Simulation summary

crystal  case  functional  remark  result
Ge–O bond breaking by HF(aq) in the oxide of SiGe modeled as a Ge(OH)₃-OSiH₃ cluster  6 added explicit waters, c(etchant) = 1 mol/L, along the associative path  PBE0-D3(BJ)/SMD//B3LYP-D4  this method missed its lab check  Gibbs free energy of the reactant complex relative to the separated reactants at 25 °C 15.0 kJ mol⁻¹; Gibbs free energy of the first transition state (Ge-F bond formation) relative to the separated reactants at 25 °C 35.8 kJ mol⁻¹; Gibbs free energy at 25 °C of adduct intermediate Int1 referenced to the infinitely separated reactants 16.8 kJ mol⁻¹; Gibbs energy ΔG at 25 °C of transition state 2 (2 hydrogen transfers) referenced to infinitely separated reactants 30.7 kJ mol⁻¹; relative free energy at 25 °C of the adduct formed as the second intermediate, with the sum of the isolated reactants set to zero 25.2 kJ mol⁻¹; G_rel of the 3rd TS (Ge-O bond-breaking step, T = 25 °C, zero at isolated reactants) 39.9 kJ mol⁻¹
aqueous cleavage of the Ge-Ge bond of Ge(OH)2-Ge on an edge of a ten-atom cage cut from germanium and capped with H, as on a (100) face (a cluster model of germanium) by water  in neat water with 3 additional explicit waters, direct route without adduct formation  r2SCAN-D4/SMD//B3LYP-D4  this method missed its lab check  Gibbs free energy of the reactant complex relative to the separated reactants at 25 °C 3.2 kJ mol⁻¹; relative free energy of the post-cleavage intermediate carrying a new group on its center (25 °C, sum of isolated reactants set to zero) 109.7 kJ mol⁻¹; free energy of the hydrogen-transfer transition state TS2 with respect to the isolated reactants at 25 °C 105.6 kJ mol⁻¹; ΔG_PC relative to isolated reactants (T = 25 °C) 22.2 kJ mol⁻¹
aqueous-phase Si–Sb bond cleavage of Si(OH)₃–SbH₂ by the HF₂⁻ anion (cluster model of Si doped with Sb)  3 added explicit waters, c(etchant) = 1 mol/L, along the associative path  LC-ωPBE-D3(BJ)/SMD//B3LYP-D4  this method missed its lab check  Gibbs free energy of the reactant complex relative to the separated reactants at 25 °C 11.3 kJ mol⁻¹; Gibbs free energy of the first transition state (Si-F bond formation) relative to the separated reactants at 25 °C 57.6 kJ mol⁻¹; Gibbs free energy at 25 °C of adduct intermediate Int1 referenced to the infinitely separated reactants 38.0 kJ mol⁻¹; Gibbs energy of the 2nd intermediate with respect to the infinitely separated reactants at 25 °C (bond ruptured, new group attached to the centre) 3.8 kJ mol⁻¹; free energy of the H-transfer transition state TS3 relative to the isolated reactants at 25 °C 16.6 kJ mol⁻¹; ΔG_PC relative to isolated reactants (T = 25 °C) -75.1 kJ mol⁻¹
hydrolytic cleavage of the silicon–oxygen bond of the SiO₂ model compound Si(OH)F₂-OSiH₃ by H2O in an aqueous medium  model with 2 extra explicit waters, reacting associatively in pure water  PBE0-D3(BJ)/SMD//B3LYP-D4  this method missed its lab check  Gibbs free energy of the reactant complex relative to the separated reactants at 25 °C 5.9 kJ mol⁻¹; relative Gibbs energy of TS1 (Si-O bond forming and H transfer, 25 °C, separated reactants taken as zero) 55.1 kJ mol⁻¹; Gibbs free energy at 25 °C of adduct intermediate Int1 referenced to the infinitely separated reactants 34.2 kJ mol⁻¹; free energy of the hydrogen-transfer transition state TS2 with respect to the isolated reactants at 25 °C 37.9 kJ mol⁻¹; relative free energy at 25 °C of the adduct formed as the second intermediate, with the sum of the isolated reactants set to zero 37.5 kJ mol⁻¹; G_rel of the 3rd TS (Si-O bond-breaking step, T = 25 °C, zero at isolated reactants) 45.1 kJ mol⁻¹
aqueous cleavage of the Si-C bond of SiF3-CH=CH2 (a cluster model of a low-k film, as made or after a plasma) by acid hydrolysis with H3O⁺  3 added explicit waters, c(etchant) = 1 mol/L, along the associative path  DLPNO-CCSD(T)/CBS//B3LYP-D4 plus ωB97M-V/SMD solvation  this method missed its lab check; probably too high, as the hydronium must stay beside the bond  Gibbs free energy of the reactant complex relative to the separated reactants at 25 °C 39.4 kJ mol⁻¹; free energy ΔG of the reaction intermediate referenced to infinitely separated reactants (adduct, 25 °C) 65.2 kJ mol⁻¹; Gibbs energy of the second transition state relative to the separated reactants (Si-O forms, Si-C breaks and 2 H transfers, 25 °C) 165.0 kJ/mol; ΔG_PC relative to isolated reactants (T = 25 °C) -34.2 kJ mol⁻¹
hydrolytic cleavage of the aluminum–nitrogen bond of the AlN model compound Al(OH)₂(H₂O)-NH₂ by H2O in an aqueous medium  hydrolysis in pure H₂O, 3 explicit waters in addition to the reactants  DLPNO-CCSD(T)/CBS//B3LYP-D4 plus ωB97M-V/SMD solvation  this method missed its lab check; includes the metal's uptake of water; the metal may hold too few waters  Gibbs free energy of the reactant complex relative to the separated reactants at 25 °C 11.7 kJ mol⁻¹; relative Gibbs free energy of the Al–N cleavage TS at 25 °C (separated reactants = 0) 39.7 kJ mol⁻¹; ΔG_PC relative to isolated reactants (T = 25 °C) -3.2 kJ mol⁻¹
the aqueous oxidation of the Si-Si bond of SiF-Si at a corner of a ten-atom cage cut from silicon and capped with H, as on a (111) face (a cluster model of silicon) by ClO⁻  3 further explicit waters, etchant at 1 mol/L, multistep oxidation  ωB97M-V/C-PCM//B3LYP-D4  this method missed its lab check  Gibbs free energy of the reactant complex relative to the separated reactants at 25 °C 33.1 kJ mol⁻¹; free energy ΔG of the reaction intermediate referenced to infinitely separated reactants (adduct, 25 °C) 22.5 kJ mol⁻¹; Gibbs energy of the second transition state relative to the separated reactants (Si-O forms, Si-Si breaks and O-Cl breaks, 25 °C) 29.0 kJ/mol; ΔG_PC relative to isolated reactants (T = 25 °C) -458.5 kJ mol⁻¹
the aqueous cleavage of the Si-O bond of Si(OH)3-OSi(CH3)3 (a cluster model of a silylated oxide or low-k film) by HF with H3O⁺  3 further explicit waters, etchant at 1 mol/L, its parts already together, associative path  ωB97M-V/C-PCM//B3LYP-D4  this method missed its lab check  Gibbs free energy of the reactant complex relative to the separated reactants at 25 °C 18.4 kJ mol⁻¹; Gibbs energy change at 25 °C on going from the separated reactants to transition state 1 (Si-F formation accompanied by 3 H transfers) 75.5 kJ mol⁻¹; Gibbs free energy at 25 °C of adduct intermediate Int1 referenced to the infinitely separated reactants 27.2 kJ mol⁻¹; free energy of the hydrogen-transfer transition state TS2 with respect to the isolated reactants at 25 °C 39.5 kJ mol⁻¹; relative free energy at 25 °C of the adduct formed as the second intermediate, with the sum of the isolated reactants set to zero 25.4 kJ mol⁻¹; free energy of the H-transfer transition state TS3 relative to the isolated reactants at 25 °C 32.5 kJ mol⁻¹
the aqueous cleavage of the Si-O bond of Si(CH3)(OH)2-OSiH3 (a cluster model of a low-k organosilicate) by OH⁻  4 further explicit waters, etchant at 1 mol/L, associative path  PBE0-D3(BJ)/SMD//B3LYP-D4  this method missed its lab check  Gibbs free energy of the reactant complex relative to the separated reactants at 25 °C -17.3 kJ mol⁻¹; Gibbs free energy of the first transition state (Si-O bond formation) relative to the separated reactants at 25 °C 53.6 kJ mol⁻¹; free energy ΔG of the reaction intermediate referenced to infinitely separated reactants (adduct, 25 °C) 31.8 kJ mol⁻¹; Gibbs energy at 25 °C of the second transition state, where the silicon–oxygen bond breaks, referenced to infinitely separated reactants 42.5 kJ mol⁻¹; ΔG_PC relative to isolated reactants (T = 25 °C) -17.3 kJ mol⁻¹
aqueous-phase oxidation of Ge(OH)₃-SiH₃ (a cluster representing SiGe) at the Ge-Si bond by the ClO⁻ ion  stepwise oxidative pathway, 1 M etchant, 3 added explicit waters  ωB97M-V/C-PCM//B3LYP-D4  this method missed its lab check  Gibbs free energy of the reactant complex relative to the separated reactants at 25 °C 17.6 kJ mol⁻¹; Gibbs free energy of the first transition state (Si-O bond formation) relative to the separated reactants at 25 °C 21.5 kJ mol⁻¹; Gibbs energy of the uncleaved intermediate referenced to infinitely separated reactants at 25 °C 14.8 kJ mol⁻¹; Gibbs energy of the second transition state relative to the separated reactants (Ge-O forms, Ge-Si breaks and O-Cl breaks, 25 °C) 21.6 kJ/mol; ΔG_PC relative to isolated reactants (T = 25 °C) -434.6 kJ mol⁻¹
reaction of HF with NbO(OH)₂–ONbO(OH)₂ (model compound for Nb₂O₅) that cleaves the Nb–O linkage in aqueous solution  pathway with the entering group first bound to the metal, at 1 M etchant with 3 more explicit waters  ωB97M-V/SMD//B3LYP-D4  this method missed its lab check; includes the metal's uptake of water; the metal may hold too few waters; forms with a further bridge, which can be much lower, were left out  Gibbs free energy of the reactant complex relative to the separated reactants at 25 °C -26.4 kJ mol⁻¹; relative Gibbs energy of TS1 (Nb-F bond forming and H transfer, 25 °C, separated reactants taken as zero) -15.5 kJ mol⁻¹; intermediate free energy referenced to the free reactants (bond not yet broken, entering group other than water bonded to the metal, 25 °C) -67.5 kJ mol⁻¹; Gibbs energy at 25 °C of the second transition state, where the niobium–oxygen bond breaks, referenced to infinitely separated reactants -30.3 kJ mol⁻¹; ΔG_PC relative to isolated reactants (T = 25 °C) -40.0 kJ mol⁻¹
reaction of HF with Al(OH)F(H₂O)–NHAl(OH)₂(H₂O) (model compound for AlN) that cleaves the Al–N linkage in aqueous solution  pathway with the entering group first bound to the metal, at 1 M etchant with 3 more explicit waters  PBE0-D3(BJ)/SMD//B3LYP-D4  this method missed its lab check; includes the metal's uptake of water; the metal may hold too few waters; forms with a further bridge, which can be much lower, were left out  Gibbs free energy of the reactant complex relative to the separated reactants at 25 °C -24.3 kJ mol⁻¹; Gibbs free energy of the first transition state (Al-F bond formation) relative to the separated reactants at 25 °C 15.6 kJ mol⁻¹; intermediate free energy referenced to the free reactants (bond not yet broken, entering group other than water bonded to the metal, 25 °C) -48.2 kJ mol⁻¹; Gibbs energy at 25 °C of the second transition state, where the aluminum–nitrogen bond breaks, referenced to infinitely separated reactants 6.4 kJ mol⁻¹; ΔG_PC relative to isolated reactants (T = 25 °C) -75.2 kJ mol⁻¹
splitting of the Si–O linkage of Si(NH₂)₂(OH)-OSiH₃ (a molecular model of silicon oxynitride) by H₃PO₄ acting with the H₃O⁺ cation in aqueous media  3 more waters included explicitly, 1 mol dm⁻³ etchant with its components already associated, proceeds associatively  r2SCAN-D4/SMD//B3LYP-D4  this method missed its lab check  Gibbs free energy of the reactant complex relative to the separated reactants at 25 °C -24.1 kJ mol⁻¹; relative Gibbs energy of TS1 (Si-O bond forming and H transfer, 25 °C, separated reactants taken as zero) -10.0 kJ mol⁻¹; Gibbs free energy at 25 °C of adduct intermediate Int1 referenced to the infinitely separated reactants -41.2 kJ mol⁻¹; free energy of the hydrogen-transfer transition state TS2 with respect to the isolated reactants at 25 °C -24.5 kJ mol⁻¹; relative free energy at 25 °C of the adduct formed as the second intermediate, with the sum of the isolated reactants set to zero -27.8 kJ mol⁻¹; free energy of the H-transfer transition state TS3 relative to the isolated reactants at 25 °C -22.0 kJ mol⁻¹
the aqueous cleavage of the Si-O bond of SiF3-OSiH3 (a cluster model of SiO2) by NH2OH (by its O)  3 further explicit waters, etchant at 1 mol/L, associative path  ωB97M-V/SMD//B3LYP-D4  this method missed its lab check  Gibbs free energy of the reactant complex relative to the separated reactants at 25 °C 23.4 kJ mol⁻¹; Gibbs free energy of the first transition state (Si-O bond formation) relative to the separated reactants at 25 °C 25.4 kJ mol⁻¹; Gibbs free energy at 25 °C of adduct intermediate Int1 referenced to the infinitely separated reactants 18.9 kJ mol⁻¹; free energy of the hydrogen-transfer transition state TS2 with respect to the isolated reactants at 25 °C 26.7 kJ mol⁻¹; relative free energy at 25 °C of the adduct formed as the second intermediate, with the sum of the isolated reactants set to zero -19.5 kJ mol⁻¹; ΔG‡ for Si-O bond formation via TS3 measured from the separated reactants at 25 °C -3.6 kJ mol⁻¹
the aqueous cleavage of the Si-O bond of Si(OH)3-OSi(NH2)3 (a cluster model of silicon oxynitride) by HF  3 further explicit waters, etchant at 1 mol/L, associative path  r2SCAN-D4/SMD//B3LYP-D4  this method missed its lab check  Gibbs free energy of the reactant complex relative to the separated reactants at 25 °C -23.8 kJ mol⁻¹; Gibbs free energy of the first transition state (Si-F bond formation) relative to the separated reactants at 25 °C 16.4 kJ mol⁻¹; free energy ΔG of the reaction intermediate referenced to infinitely separated reactants (adduct, 25 °C) -8.9 kJ mol⁻¹; Gibbs energy at 25 °C of the second transition state, where the silicon–oxygen bond breaks, referenced to infinitely separated reactants 20.8 kJ mol⁻¹; ΔG_PC relative to isolated reactants (T = 25 °C) -9.7 kJ mol⁻¹
the aqueous cleavage of the Si-Ge bond of Si(OH)F2-GeH3 (a cluster model of SiGe) by water  3 further explicit waters, in pure water, associative path  PBE0-D3(BJ)/SMD//B3LYP-D4  this method missed its lab check  Gibbs free energy of the reactant complex relative to the separated reactants at 25 °C 8.5 kJ mol⁻¹; Gibbs energy change at 25 °C on going from the separated reactants to transition state 1 (Si-O formation accompanied by 2 H transfers) 45.2 kJ mol⁻¹; Gibbs free energy at 25 °C of adduct intermediate Int1 referenced to the infinitely separated reactants 29.9 kJ mol⁻¹; Gibbs energy at 25 °C of the second transition state, where the silicon–germanium bond breaks, referenced to infinitely separated reactants 67.7 kJ mol⁻¹; Gibbs energy of the 2nd intermediate with respect to the infinitely separated reactants at 25 °C (bond ruptured, new group attached to the centre) 47.0 kJ mol⁻¹; ΔG_PC relative to isolated reactants (T = 25 °C) -79.9 kJ mol⁻¹
the aqueous cleavage of the Si-C bond of Si(OH)3-CH3 (a cluster model of a low-k organosilicate) by F⁻  1 further explicit water, etchant at 1 mol/L, associative path  ωB97M-V/SMD//B3LYP-D4  this method missed its lab check; with so few waters the separated reactants lie too high, so the etchant seems too reactive  Gibbs free energy of the reactant complex relative to the separated reactants at 25 °C -10.3 kJ mol⁻¹; Gibbs free energy of the first transition state (Si-F bond formation) relative to the separated reactants at 25 °C 14.2 kJ mol⁻¹; free energy ΔG of the reaction intermediate referenced to infinitely separated reactants (adduct, 25 °C) 8.6 kJ mol⁻¹; second transition-state free energy at 25 °C for silicon–carbon bond cleavage with 2 hydrogen transfers, referenced to infinitely separated reactants 124.6 kJ mol⁻¹; ΔG_PC relative to isolated reactants (T = 25 °C) -95.9 kJ mol⁻¹
the aqueous cleavage of the W-O bond of WO2(OH)-OWO2OH (a cluster model of WO3) by HF2⁻  4 further explicit waters, etchant at 1 mol/L, a path on which the metal first binds the new group  ωB97M-V/SMD//B3LYP-D4  this method missed its lab check; includes the metal's uptake of water; the metal may hold too few waters; forms with a further bridge, which can be much lower, were left out  Gibbs free energy of the reactant complex relative to the separated reactants at 25 °C -64.7 kJ mol⁻¹; relative Gibbs energy of TS1 (W-F bond forming and H transfer, 25 °C, separated reactants taken as zero) -47.6 kJ mol⁻¹; ΔG of the first intermediate (bond unbroken, new non-aqua ligand on the metal) vs. separated reactants at 25 °C -85.1 kJ mol⁻¹; ΔG(separated reactants → transition state 2) for forming the W–F bond at 25 °C -56.2 kJ mol⁻¹; ΔG of the second intermediate vs. separated reactants (bond intact, new ligand other than H2O on the metal, 25 °C) -110.2 kJ mol⁻¹; free energy of the H-transfer transition state TS3 relative to the isolated reactants at 25 °C -53.3 kJ mol⁻¹
aqueous Si-N acid hydrolysis of Si(OH)₃-NHSiH₃ (SiN cluster model) with H₃O⁺  2 added explicit waters, c(etchant) = 1 mol/L, along the associative path  r2SCAN-D4/SMD//B3LYP-D4  this method missed its lab check  Gibbs free energy of the reactant complex relative to the separated reactants at 25 °C 13.2 kJ mol⁻¹; Gibbs free energy of the first transition state (Si-O bond formation) relative to the separated reactants at 25 °C 26.8 kJ mol⁻¹; free energy ΔG of the reaction intermediate referenced to infinitely separated reactants (adduct, 25 °C) 8.6 kJ mol⁻¹; Gibbs energy of the Si–N cleavage/H-transfer transition state TS2 at 25 °C relative to the reactants at infinite separation 31.1 kJ mol⁻¹; ΔG_PC relative to isolated reactants (T = 25 °C) -44.7 kJ mol⁻¹
aqueous-phase attack of the H₂PO₄⁻ ion that cleaves the Si–N bond of Si(NHSiH₃)₂(NH₂)-NHSiH₃ (a cluster representing silicon nitride)  3 added explicit waters, c(etchant) = 1 mol/L, along the associative path  LC-ωPBE-D3(BJ)/SMD//B3LYP-D4  this method missed its lab check  Gibbs free energy of the reactant complex relative to the separated reactants at 25 °C 12.5 kJ mol⁻¹; Gibbs free energy of the first transition state (Si-O bond formation) relative to the separated reactants at 25 °C 33.3 kJ mol⁻¹; Gibbs free energy at 25 °C of adduct intermediate Int1 referenced to the infinitely separated reactants -10.4 kJ mol⁻¹; free energy of the hydrogen-transfer transition state TS2 with respect to the isolated reactants at 25 °C -2.9 kJ mol⁻¹; relative free energy at 25 °C of the adduct formed as the second intermediate, with the sum of the isolated reactants set to zero -0.3 kJ mol⁻¹; G_rel of the 3rd TS (Si-N bond-breaking step, T = 25 °C, zero at isolated reactants) 11.7 kJ mol⁻¹
cleavage of the Si–Si bond in the Si cluster model SiH(SiH₃)₂-SiH₃ by aqueous OH⁻  1 additional explicit water molecule(s), etchant 1 mol/L, associative pathway  DLPNO-CCSD(T)/CBS//B3LYP-D4 plus ωB97M-V/SMD solvation  this method missed its lab check; with so few waters the separated reactants lie too high, so the etchant seems too reactive  Gibbs free energy of the reactant complex relative to the separated reactants at 25 °C 29.0 kJ mol⁻¹; Gibbs free energy of the first transition state (Si-O bond formation) relative to the separated reactants at 25 °C 39.9 kJ mol⁻¹; Gibbs free energy at 25 °C of adduct intermediate Int1 referenced to the infinitely separated reactants 15.1 kJ mol⁻¹; ΔG_TS2 (Si-Si breaking, T = 25 °C, relative to the free reactants) 31.4 kJ mol⁻¹; Gibbs energy of the 2nd intermediate with respect to the infinitely separated reactants at 25 °C (bond ruptured, new group attached to the centre) 22.8 kJ mol⁻¹; free energy of the H-transfer transition state TS3 relative to the isolated reactants at 25 °C 26.1 kJ mol⁻¹
Ge-O bond breaking in the cluster Ge(GeH₃)₃-OGeH₃, modelling the native oxide of germanium, by HCl in aqueous solution  3 more waters included explicitly, 1 mol dm⁻³ etchant with its components already associated, proceeds associatively  ωB97M-V/C-PCM//B3LYP-D4  this method missed its lab check  Gibbs free energy of the reactant complex relative to the separated reactants at 25 °C 14.6 kJ mol⁻¹; free energy ΔG of the reaction intermediate referenced to infinitely separated reactants (adduct, 25 °C) -12.8 kJ mol⁻¹; ΔG_PC relative to isolated reactants (T = 25 °C) -12.6 kJ mol⁻¹
Si(CH₃)(OH)₂–CH₃ + OH⁻(aq) (Si–C cleavage, low-k SiCOH cluster model)  3 added explicit waters, c(etchant) = 1 mol/L, along the associative path  PBE0-D3(BJ)/SMD//B3LYP-D4  this method missed its lab check  Gibbs free energy of the reactant complex relative to the separated reactants at 25 °C -2.4 kJ mol⁻¹; Gibbs free energy of the first transition state (Si-O bond formation) relative to the separated reactants at 25 °C 71.2 kJ mol⁻¹; free energy ΔG of the reaction intermediate referenced to infinitely separated reactants (adduct, 25 °C) 63.5 kJ mol⁻¹; free energy of the second transition state (Si–C bond breaking and hydrogen transfer) relative to the isolated reactants at 25 °C 137.6 kJ mol⁻¹; ΔG_PC relative to isolated reactants (T = 25 °C) -88.4 kJ mol⁻¹
cleavage of the Si–Si bond in the Si cluster model Si(SiH₃)(OH)₂-SiH₃ by aqueous OH⁻  4 added explicit waters, c(etchant) = 1 mol/L, along the associative path  PBE0-D3(BJ)/SMD//B3LYP-D4  this method missed its lab check  Gibbs free energy of the reactant complex relative to the separated reactants at 25 °C -24.2 kJ mol⁻¹; Gibbs free energy of the first transition state (Si-O bond formation) relative to the separated reactants at 25 °C 37.9 kJ mol⁻¹; Gibbs free energy at 25 °C of adduct intermediate Int1 referenced to the infinitely separated reactants 16.5 kJ mol⁻¹; Gibbs energy of the 2nd intermediate with respect to the infinitely separated reactants at 25 °C (bond ruptured, new group attached to the centre) -11.6 kJ mol⁻¹; free energy of the H-transfer transition state TS3 relative to the isolated reactants at 25 °C -10.3 kJ mol⁻¹; ΔG_PC relative to isolated reactants (T = 25 °C) -106.4 kJ mol⁻¹
cleavage of the Si–H bond in SiH(SiH₃)(OH)-H (Si cluster model) by aqueous HF₂⁻  3 added explicit waters, c(etchant) = 1 mol/L, along the associative path  ωB97M-V/SMD//B3LYP-D4  this method missed its lab check  Gibbs free energy of the reactant complex relative to the separated reactants at 25 °C 19.8 kJ mol⁻¹; Gibbs free energy of the first transition state (Si-F bond formation) relative to the separated reactants at 25 °C 54.3 kJ mol⁻¹; free energy ΔG of the reaction intermediate referenced to infinitely separated reactants (adduct, 25 °C) 28.7 kJ mol⁻¹; ΔG‡ of TS2 (Si–H scission with H transfer, 25 °C) measured from the separated reactants 52.1 kJ mol⁻¹; ΔG_PC relative to isolated reactants (T = 25 °C) -85.2 kJ mol⁻¹
breaking of the In-As bond in a cluster model of InAs, In(OH)₂(H₂O)-AsH₂, on reaction with OH⁻ in the aqueous phase  hydrolysis in 1 M etchant with 4 extra explicit solvent waters  PBE0-D3(BJ)/SMD//B3LYP-D4  this method missed its lab check; includes the metal's uptake of water; the metal may hold too few waters  Gibbs free energy of the reactant complex relative to the separated reactants at 25 °C -43.7 kJ mol⁻¹; Gibbs energy of TS-1 relative to the free reactants, In-As breaks, at 25 °C 69.8 kJ mol⁻¹; ΔG(INT) vs. separated reactants, bond cleaved and no new non-water ligand on the metal, 25 °C 62.9 kJ mol⁻¹; free energy of the hydrogen-transfer transition state TS2 with respect to the isolated reactants at 25 °C 70.5 kJ mol⁻¹; ΔG_PC relative to isolated reactants (T = 25 °C) 15.0 kJ mol⁻¹
Si–C bond cleavage in SiF₃-CH₂Si(OH)₃ (SiC or SiCO cluster model) via acid hydrolysis with H₃O⁺ in water  3 added explicit waters, c(etchant) = 1 mol/L, along the associative path  ωB97M-V/C-PCM//B3LYP-D4  this method missed its lab check; probably too high, as the hydronium must stay beside the bond  Gibbs free energy of the reactant complex relative to the separated reactants at 25 °C 38.5 kJ mol⁻¹; relative Gibbs energy of TS1 (Si-O bond forming and H transfer, 25 °C, separated reactants taken as zero) 108.8 kJ mol⁻¹; free energy ΔG of the reaction intermediate referenced to infinitely separated reactants (adduct, 25 °C) 90.4 kJ mol⁻¹; free energy of the second transition state (Si–C bond breaking and hydrogen transfer) relative to the isolated reactants at 25 °C 198.1 kJ mol⁻¹; ΔG_PC relative to isolated reactants (T = 25 °C) -40.9 kJ mol⁻¹
reaction of HF with MoO₂(OH)–OMoO₂OH (model compound for MoO₃) that cleaves the Mo–O linkage in aqueous solution  pathway with the entering group first bound to the metal, at 1 M etchant with 6 more explicit waters  r2SCAN-D4/SMD//B3LYP-D4  this method missed its lab check; includes the metal's uptake of water; the metal may hold too few waters; forms with a further bridge, which can be much lower, were left out  Gibbs free energy of the reactant complex relative to the separated reactants at 25 °C -4.3 kJ mol⁻¹; relative Gibbs energy of TS1 (Mo-F bond forming and H transfer, 25 °C, separated reactants taken as zero) -3.5 kJ mol⁻¹; ΔG of the first intermediate (bond unbroken, new non-aqua ligand on the metal) vs. separated reactants at 25 °C -32.2 kJ mol⁻¹; free energy of the hydrogen-transfer transition state TS2 with respect to the isolated reactants at 25 °C -16.9 kJ mol⁻¹; ΔG of the second intermediate vs. separated reactants (bond intact, new ligand other than H2O on the metal, 25 °C) -10.9 kJ mol⁻¹; G_rel of the 3rd TS (Mo-O bond-breaking step, T = 25 °C, zero at isolated reactants) 6.6 kJ mol⁻¹
aqueous cleavage of the Sn-O bond of Sn(OH)₃-OIn(OH)₂(H₂O) (a cluster model of an oxide of In, Ga, Zn or Sn, such as IGZO or ITO) by HF  pathway with the entering group first bound to the metal, at 1 M etchant with 3 more explicit waters  LC-ωPBE-D3(BJ)/SMD//B3LYP-D4  this method missed its lab check; includes the metal's uptake of water; the metal may hold too few waters; forms with a further bridge, which can be much lower, were left out  Gibbs free energy of the reactant complex relative to the separated reactants at 25 °C -96.6 kJ mol⁻¹; Gibbs free energy of the first transition state (Sn-F bond formation) relative to the separated reactants at 25 °C -60.3 kJ mol⁻¹; ΔG_PC relative to isolated reactants (T = 25 °C) -95.0 kJ mol⁻¹
the aqueous cleavage of the Si-O bond of Si(CH3)(OH)2-OSiH3 (a cluster model of a low-k organosilicate) by acid hydrolysis with H3O⁺  1 further explicit water, etchant at 1 mol/L, associative path  PBE0-D3(BJ)/SMD//B3LYP-D4  this method missed its lab check; with so few waters the separated reactants lie too high, so the etchant seems too reactive  Gibbs free energy of the reactant complex relative to the separated reactants at 25 °C 15.3 kJ mol⁻¹; relative Gibbs energy of TS1 (Si-O bond forming and H transfer, 25 °C, separated reactants taken as zero) 78.4 kJ mol⁻¹; free energy ΔG of the reaction intermediate referenced to infinitely separated reactants (adduct, 25 °C) 79.0 kJ mol⁻¹; Gibbs energy of the Si–O cleavage/H-transfer transition state TS2 at 25 °C relative to the reactants at infinite separation 82.4 kJ mol⁻¹; ΔG_PC relative to isolated reactants (T = 25 °C) 38.4 kJ mol⁻¹
Br₂-induced oxidation in water of the Ge–Si linkage in a GeH₂(SiH₃)–SiH₃ cluster representing SiGe  oxidation by a one-step mechanism, 1 mol dm⁻³ etchant, 3 explicit water molecules added  ωB97M-V/C-PCM//B3LYP-D4  this method missed its lab check  Gibbs free energy of the reactant complex relative to the separated reactants at 25 °C 62.1 kJ mol⁻¹; Gibbs free energy of the transition state (Ge–Br and Si–Br formation, Ge–Si and Br–Br cleavage) relative to the separated reactants at 25 °C 111.9 kJ mol⁻¹; ΔG_PC relative to isolated reactants (T = 25 °C) -244.5 kJ mol⁻¹
breaking of the Si-O bond in a cluster model of SiO₂, Si(OH)₂F-OSiH₃, on reaction with OH⁻ in the aqueous phase  6 added explicit waters, c(etchant) = 1 mol/L, along the associative path  LC-ωPBE-D3(BJ)/SMD//B3LYP-D4  this method missed its lab check  Gibbs free energy of the reactant complex relative to the separated reactants at 25 °C -30.5 kJ mol⁻¹; Gibbs free energy of the first transition state (Si-O bond formation) relative to the separated reactants at 25 °C 16.1 kJ mol⁻¹; Gibbs free energy at 25 °C of adduct intermediate Int1 referenced to the infinitely separated reactants 13.2 kJ mol⁻¹; relative free energy at 25 °C of the adduct formed as the second intermediate, with the sum of the isolated reactants set to zero 26.9 kJ mol⁻¹; ΔG(separated reactants → adduct IM3) at 25 °C -27.6 kJ mol⁻¹; relative Gibbs energy of TS4 (Si-O bond breaking, 25 °C, separated reactants set to zero) 11.7 kJ mol⁻¹